DFT results

With HSE06@PBE, we obtain for a sheet of MoS2 (-2.4% biaxial strain in its plane) a theoretical bandgap energy of 2.32 eV.
With GGA-PBE, we obtain for TaMoO4 (space group P21/c) a volume per atom of 11.0 Å^3/atom.
With HSE06@PBE, we obtain for NbTaAl2S8 (space group C2) (+1.5% biaxial strain in the (001) plane) a theoretical bandgap energy of 2.66 eV.
Calculations on a two-dimensional crystal of HfSTe (+1% biaxial strain in its plane) with MS2 yield an IP of 4.74 eV.
Calculations on PbSi2Ge3 (space group C222) (+1.5% biaxial strain in the (010) plane) with GGA-PBE yield an electronic DOS in a window of about ±0.4 eV centered on the Fermi energy of 0.094 states/eV per atom, an energy relative to the unstrained structure of 3.302 meV/atom and a half-trace of the in-plane stress tensor (compression negative) of 1.405 GPa.
Calculations on PbCsI2Br (space group P4/mmm) with B3PW91 yield a theoretical bandgap energy of 2.06 eV.
With GGA-PBEsol, we obtain for Hf2GeSiO8 (space group Pmmm) a harmonic average of the effective mass of holes over crystal directions of 2.259 m₀.
With GGA-PBE, we obtain for zinc blende aluminum phosphide (space group F-43m) (+2.4% biaxial strain in the (110) plane) (remark: without LO-TO splitting) a top zone-centre optical mode of 415 cm⁻¹. Experiment gives unstrained AlP (F-43m) a zone-centre TO phonon of 54.6 meV (300 K).